At the PBEsol level, Ti5Re3 in Pmm2 shows a ΔH_f of -0.2 eV atom⁻¹.